We ran r2SCAN+rVV10 on the (0001) surface plane of rhombohedral Bi in #166 and found that its E_vac − EF is 4.12 eV. In the lab, Bi (R-3m) shows a work function of 4.22 eV (relatively uncertain, photoemission). When the (11-20) surface plane of Ti2NbMo2 in #166 is calculated with DFT (r2SCAN), the E_vac − EF is 4.40 eV.